As measured, BN (cubic, F-43m) has a bulk modulus of 369 GPa. At the GFN1-xTB (tight binding) level, boron nitride [P-6m2] shows a bulk modulus K of 126 GPa.

According to DFT-PBE, ZnMg2O3 [Immm] (+2% (010) biaxial strain, out-of-plane dimension fixed) has an average nearest-neighbour interatomic distance of 2.138 Å, a shortest bond length from O to its first coordination sphere of 2.137 Å and a largest O–ligand distance in the first coordination shell of 2.215 Å.

According to DFT-PBE, TaNbO4 [Cmmm] (at 6 GPa) has an electronic density of states near the Fermi level (within about 0.2 eV) of 0.461 states/eV per atom.

According to DFT-PBEsol, SnAuNi2 [Cmcm] (-1.2% isotropic strain within the (001) plane) has a mean atomic volume of 14.1 Å^3/atom.

At the MACE-MPA-0 (machine-learned potential) level, NiCoRuSi6 [P3m1] shows a bulk modulus K of 168 GPa.

At the rev-vdW-DF2 level, GeBiSbTe4 [R3m] shows a lattice parameter a of 4.315 Å, a c-axis length of 41.54 Å, a calculated density of 6.794 g/cm³, an average nearest-neighbour interatomic distance of 3.011 Å, a shortest bond length from Sb to its first coordination sphere of 3.034 Å and a largest Sb–ligand distance in the first coordination shell of 3.163 Å.

According to DFT-PBE, ZrAl2MgO6 [R32] has a calculated density of 4.536 g/cm³, an average nearest-neighbour interatomic distance of 1.927 Å, a lattice parameter a of 5.154 Å, a c-axis length of 12.68 Å and an average Mg-site bond length (3 nearest neighbors) of 2.011 Å.

At the MACE-MPA-0+D3(BJ) (machine-learned potential) level, Zr2BiNaO6 [P4/mmm] shows a formation energy per atom of -2.63 eV per atom.

At the WC level, Zn4Hg4S5Se3 [Cm] (+2% uniaxial strain parallel to [100]) shows a mean atomic volume of 23.2 Å^3/atom.

At the GFN1-xTB (tight binding) level, B4N3P [Cm] (remark: without LO-TO splitting) shows a top zone-centre optical mode of 1053 cm-1.

In experiments on unstrained ZnS (β, zincblende, F-43m), the band gap is 3.84 eV. At the mBJ level, zinc-blende ZnS [F-43m] (+0.5% isotropic strain within the (111) plane) shows a computed minimum direct band gap of 3.741 eV.

According to SevenNet-0 (machine-learned potential), Ta2LiKO6 [R3m] has a mean atomic volume of 16.4 Å^3/atom.

According to DFT-PBE, Zr2SrBaO6 [Fm-3m] has a mean atomic volume of 14.9 Å^3/atom.

According to PET-MAD-S 1.6 (machine-learned potential), GaSc4YN6 [Cmmm] (-0.8% isotropic strain within the (010) plane) has a strain energy of 1.898 meV/atom and an average in-plane stress (tensile positive) of -3.288 GPa.

At the DFT-PBEsol level, Cd3HgS2Se2 [Pmm2] (-1.5% biaxial strain in the (100) plane) shows a mean atomic volume of 26.1 Å^3/atom.

At the PBE+U level, Ca2VTaO6 [P21/m] shows a mean atomic volume of 12.1 Å^3/atom.

At the DFT-PBEsol level, Al5InN6 [P3m1] (at 15 GPa) shows an εs of 8.7.

At the DFT-PBE level, Co3S4 [Fd-3m] (+0.5% biaxial strain in the (001) plane) shows a computed E_gap of 0.00 eV.

According to DFT-PBEsol, Sn2Au3Pd3 [Pmm2] (at 4 GPa) has an electronic density of states near the Fermi level (within about 0.2 eV) of 0.386 states/eV per atom.

According to DFT (LDA), CdPbS2 [P3m1] has a mean atomic volume of 27.9 Å^3/atom.

At the PET-OMat-S (machine-learned potential) level, AlVScC [P-6m2] (-1% uniaxial strain parallel to [11-20]) shows a mean atomic volume of 14.3 Å^3/atom.

According to DFT-PBEsol, SnGa4Se7 [Pc] has an average electron effective mass of 0.25 m₀.

At the PET-OMat-S (machine-learned potential) level, PbSi7C8 [R3m] (+1% isotropic strain within the (0001) plane) shows a mean atomic volume of 11.6 Å^3/atom.

According to DFT-PBEsol, Pt2AgTi [P4/mmm] (cell parameters taken from TiAgAl2) has an electronic density of states near the Fermi level (within about 0.2 eV) of 1.074 states/eV per atom, an average electron speed at the Fermi level of 2.174 10⁵ m/s, a spin polarization near the Fermi level of 49.11 %, a max. atomic spin moment ms of 0.490 μ_B, a direction-averaged Drude plasma frequency of 3.586 eV and an ωp (basal plane) of 3.174 eV.